Q: What does r²SCAN give for Ge2N3H (P-3)?
A: The energy relative to competing phases is 36 meV per atom.

Task: estimate the r²SCAN result for V13O16 (I-43m).
Answer: energy relative to competing phases 6 meV per atom and N(E_F) 0.27 per eV per atom

Q: What does r²SCAN give for Cu5S2Cl3 (Cm)?
A: The energy relative to competing phases is 13 meV per atom and the N(E_F) is 0.57 per eV per atom.

Task: estimate the r2SCAN+U result for Bi2Mn2O7 (I-42d) (remark: with spin-orbit coupling).
Answer: energy relative to competing phases 51 meV per atom

Task: estimate the r²SCAN result for BaSbO3 (R-3).
Answer: energy relative to competing phases 69 meV per atom

Task: estimate the r²SCAN result for AgMnSe2 (R3m).
Answer: energy relative to competing phases 30 meV per atom and N(E_F) 0.40 per eV per atom

Q: What does r²SCAN give for TiTaN2 (P6_3/mmc) (remark: with spin-orbit coupling)?
A: The energy relative to competing phases is 71 meV per atom.

Task: estimate the r²SCAN result for Ca5Ge2N6 (C2/m).
Answer: energy relative to competing phases 15 meV per atom

Q: What does r2SCAN+U give for Tl2Ni2O7 (Fd-3m)?
A: The energy relative to competing phases is 66 meV per atom.

Q: What does r2SCAN+rVV10 give for CdZnSeS (P3m1)?
A: The energy relative to competing phases is 40 meV per atom.

Q: What does r²SCAN give for Y3SbO3 (Pnma)?
A: The energy relative to competing phases is 46 meV per atom.

Q: What does r2SCAN+rVV10 give for CsRb4SnP3 (P2_1/c)?
A: The energy relative to competing phases is 17 meV per atom and the cohesive energy (E_coh) is 2.50 eV atom⁻¹.